compound	space group	theory	remark	result
potassium ruthenate(VI)	Pnma, orthorhombic	r²SCAN	-	theoretical band gap E$_g$ 1.3 eV
Ag$_5$Pd$_4$	I4/mmm, tetragonal	r²SCAN	metallic, and in good metals electrons carry most of the heat	bulk-to-shear modulus ratio 3.10; longitudinal speed of sound 4.19 km s⁻¹; shear wave velocity 1.99 km s⁻¹; mean acoustic wave velocity 2.24 km s⁻¹; characteristic Debye temperature Θ 264 K; theoretical minimum κ$_L$ 0.71 W m-1 K-1
TaBi$_2$O$_5$F	Pca2$_1$, orthorhombic	r²SCAN	-	NN Ta–O separation 1.87 Å; NN Ta–F separation 2.17 Å; NN Bi–O separation 2.19 Å
MoCeCa$_2$O$_6$	P2$_1$/c, monoclinic	r2SCAN+U	-	E_above_hull 63 meV atom⁻¹; ρ$_{calc}$ 5.12 g cm⁻³
cubic Cu$_5$Lu	-	r²SCAN	-	λ at the reflectance dip 740 nm; dip reflectance 50 %
PaHg$_4$I$_5$	I4/m, tetragonal	r2SCAN+rVV10	-	⟨V$_{Bader}$⟩(Hg) 37.3 Å3; ⟨V$_{Bader}$⟩(Pa) 21.1 Å3; ⟨V$_{Bader}$⟩(I) 46.0 Å3
Ni$_2$TiLaGe$_2$	P$\bar{3}$m1, trigonal	r²SCAN	-	formation enthalpy -0.8 eV per atom
Bi$_2$RhLa$_6$	P$\bar{6}$2m, hexagonal	r2SCAN+rVV10	-	formation enthalpy -0.8 eV per atom
AgMg2GaS4	I-42m	r²SCAN	-	barycentre of the filled part of the S 3p band referenced to the valence band edge E$_v$ -2.36 eV
AcAsO4	P21/c	r²SCAN	-	theoretical band gap E$_g$ 4.9 eV
Y2Ge	Cmcm	r²SCAN	-	L* 77; CIELAB a* -7; CIELAB yellow-blue coordinate b* 3; chroma C* 7
Zn$_2$RhMgBa	P4/mmm, tetragonal	r²SCAN	-	occupation n_5p per Ba atom 6.0; normalized first moment of the occupied Ba 5p projected density of states about E$_F$ -14.21 eV; occupation n_4d per Rh atom 9.0; normalized first moment of the occupied Rh 4d projected density of states about E$_F$ -2.31 eV; occupation n_3d per Zn atom 10; normalized first moment of the occupied Zn 3d projected density of states about E$_F$ -6.95 eV
Cd$_4$LaSr$_3$	P4/mmm, tetragonal	r²SCAN	-	cell volume per atom 32 Å^3/atom
NaMn3I8	R-3m	r2SCAN+U+rVV10	-	magnetic moment per atom 1.2 μ_B/atom
Rh$_3$MnSc$_2$	P$\bar{3}$m1, trigonal	r²SCAN	-	magnetic moment per atom 0.8 μ_B/atom
tetraphosphorus nonaoxide	R$\bar{3}$c, rhombohedral	r2SCAN+rVV10 shifted to the HSE06 gap	-	optical absorption edge at 1 μm⁻¹ (direct transitions only) 7.00 eV; theoretical energy difference ΔE (absorption onset minus band gap) 0.08 eV; optical absorption edge at 10 μm⁻¹ (direct transitions only) 7.36 eV; coefficient of direct absorption for 589 nm light 0.00 per μm; maximum theoretical PV efficiency for a 0.5-micrometer-thick absorber (direct absorption only) 0.0 %
ZnBaSi$_3$O$_8$	P$\bar{1}$, triclinic	r²SCAN	-	C$_{45}$ 0.7 GPa; C$_{46}$ 5.0 GPa; C$_{56}$ -0.4 GPa
Ti$_2$PTe$_2$	R$\bar{3}$m, rhombohedral	r2SCAN+rVV10	-	average Ti Bader charge 1.48 e; average P Bader charge -1.66 e; average Te Bader charge -0.65 e
MoTiN$_2$	P4/mmm, tetragonal	r²SCAN	-	compression modulus 288 GPa
Ca$_2$PoI$_2$	P$\bar{3}$m1, trigonal	r2SCAN+rVV10	-	cell volume per atom 38 Å^3/atom
Ga8As7P	F-43m	r2SCAN with spin–orbit coupling	-	valence-band spin-orbit splitting Δ$_{SO}$ 0.30 eV; magnitude of the valence-band spin splitting 0.00 meV; spin splitting Δ$_{CB}$ 0.00 meV
Au$_3$RhMg$_6$	P2$_1$/m, monoclinic	r²SCAN	-	product of resistivity and electron mean free path along the least favourable axis 23.7 ×10⁻¹⁶ Ω m²
Cs5V2Cl12	P-1	r2SCAN+U+rVV10	-	V$_{zz}$ at the V nucleus -4.41 ×10²¹ V/m²; η of the EFG at V 0.38; V quadrupolar coupling magnitude 5.54 MHz; highest NQR transition frequency for V 1.17 MHz
Cu$_2$ZrSc$_3$	P4mm, tetragonal	r²SCAN	-	PDOS(E$_F$) of scandium 3d orbitals per eV per atom of Sc 1.01; PDOS(E$_F$) of zirconium 4d orbitals per eV per atom of Zr 1.49; PDOS(E$_F$) of copper 3d orbitals per eV per atom of Cu 0.13
RuScB$_2$	Pnma, orthorhombic	r²SCAN	-	absorptive part ε$_2$ of the interband dielectric function averaged from 800 to 2500 nm 25
NiNbHfGe$_2$	C2/m, monoclinic	r²SCAN	-	real part of the dielectric function at 633 nm 7.9; imaginary relative permittivity (2nk) at 633 nm 21
Au$_4$LaCa	I$\bar{4}$m2, tetragonal	r²SCAN	elastically unstable	C$_{11}$ 85.7 GPa; C$_{12}$ 62.9 GPa; C$_{13}$ 67.7 GPa; C$_{33}$ 136 GPa; C$_{44}$ -17.3 GPa; C$_{66}$ 29.8 GPa
(NH$_4$)$_2$Cd$_3$(SO$_4$)$_3$(OH)$_2$·2H$_2$O	Cmc2$_1$, orthorhombic	r²SCAN	-	r2SCAN band gap without spin-orbit coupling 4.21 eV
Sc$_6$C$_3$Se$_2$	C2/m, monoclinic	r²SCAN	-	⟨V$_{Bader}$⟩(Sc) 11.8 Å3; ⟨V$_{Bader}$⟩(C) 19.9 Å3; ⟨V$_{Bader}$⟩(Se) 29.7 Å3
Ba2CaYCo8O14	P1	r2SCAN+U shifted to the HSE06 gap	-	theoretical energy difference ΔE (absorption onset minus band gap) 0.11 eV; optical absorption edge at 10 μm⁻¹ (direct transitions only) 3.21 eV; coefficient of direct absorption for 589 nm light 0.94 per μm; maximum theoretical PV efficiency for a 0.5-micrometer-thick absorber (direct absorption only) 18.5 %
PbAlO$_4$B	Pbcn, orthorhombic	r²SCAN	-	VB1–VB2 splitting 0.26 eV
GaBa$_3$O	Pnma, orthorhombic	r2SCAN+rVV10	-	theoretical band gap E$_g$ 0.0 eV